C8H16N2O8S2 (P-1), -0.5% uniaxial strain along [001] by r2SCAN+D3(BJ) (remark: doubtful) → conduction-band effective mass 3.99 m₀
GaGeS3 (No. 162) by rev-vdW-DF2 → conduction-band effective mass 0.16 m₀
Cs2TeO2F4 (No. 139) by mBJ → conduction-band effective mass 2.46 m₀
In2Se3S2 (Cm) by PBEsol+D3 → conduction-band effective mass 0.24 m₀
Ruddlesden-Popper Ba2SnO4 (I4/mmm), +1% uniaxial strain along [110] by GGA-PBEsol → conduction-band effective mass 0.39 m₀
ZrTiPd2Si2 (R3m) by AM05 → conduction-band effective mass 0.90 m₀
C7H8S (P21), +2.4% biaxial strain in the (010) plane by r2SCAN+D3(BJ) → conduction-band effective mass 1.36 m₀
GeClI (No. 62), at the lattice parameters of SnClI by GLLB-SC → conduction-band effective mass 0.52 m₀
Mg4SSe2Te (Aem2) by GGA-PBEsol → conduction-band effective mass 0.22 m₀
C5H5N3Te (No. 2) by MS1 → conduction-band effective mass 1.54 m₀
Li6PO5Cl (No. 216) by rSCAN → conduction-band effective mass 0.58 m₀
CsMg3ZnPAs2 (No. 25) by GAM → conduction-band effective mass 0.20 m₀